First-principles data

PBEsol gives a (10-10) slab of trigonal intermetallic MgSc3In2 (No. 164) (4.3 Å thin film) a calculated VBM–CBM gap of 0.00 eV.
r2SCAN gives a sheet of V2Sn2S3Se5 a unit-cell parameter a of 3.584 Å, a b lattice parameter of 12.52 Å and a thickness d from the bottommost to the topmost atom of 3.274 Å.
vdW-DF3-opt1 gives Cu4Al (P-3m1) (remark: doubtful: it includes the strain energy of another functional's geometry) a formation energy of -0.02 eV/atom.
PBEsol gives a (110) slab of tetragonal intermetallic Ag9Cu (No. 83) (13.5 Å thin film) a WF of 4.21 eV.
PBEsol gives SiGeO4 (C2) a cell volume per atom of 14.2 Å^3/atom.
HSE06 predicts that a (0001) slab of rhombohedral SnSb3 (tin antimonide) (No. 166) (11.0 Å thin film) (remark: doubtful) has an average DOS within approximately ±0.2 eV of the Fermi level of 0.292 states/eV per atom.
rMS-RPBEl gives the (110) surface of Zr3TaSi2 (Fmm2) (11.3 Å film) (remark: doubtful: it includes the strain energy of another functional's geometry) a specific surface energy of 2.22 J m⁻².
HISS predicts that the (10-10) surface of TiNb2Ru3 (P-3m1) (3.8 Å film) (remark: doubtful: it includes the strain energy of another functional's geometry) has a specific surface energy of 2.85 J m⁻².
HSEsol gives a (001) film of intermetallic PtCu4 (thickness ≈ 7 Å, Co substituted for the outermost Cu) an average DOS within approximately ±0.2 eV of the Fermi level of 0.268 states/eV per atom, a DOS spin polarization near EF of -24.45 % and a largest atomic spin magnetic moment of 2.406 μB.
HSE06 predicts that a substitutional lithium impurity at the copper site in hexagonal intermetallic ZrAuCu (No. 187) (1 in every 12 substituted) has an average DOS within approximately ±0.4 eV of the Fermi level of 0.514 states/eV per atom.
HSEsol gives a (100) slab of tetragonal Ga3NP2 (No. 119) (5.5 Å thin film) an EA of 4.55 eV.
r2SCAN gives hexagonal Ti6VSb2 (titanium vanadium antimonide) (No. 189) an average DOS within approximately ±0.4 eV of the Fermi level of 0.959 states/eV per atom.